DFT results

Task: estimate the r²SCAN+U result for orthorhombic VYO3 in Imma.
Answer: electric field gradient V_zz at Y -10.5 ×10²¹ V/m², (V_xx − V_yy)/V_zz at the Y site 0.61, electric field gradient V_zz at V -5.73 ×10²¹ V/m², (V_xx − V_yy)/V_zz at the V site 0.70, magnitude of e²qQ/h at the V site 7.20 MHz and position of the highest-frequency peak in the vanadium NQR spectrum 1.46 MHz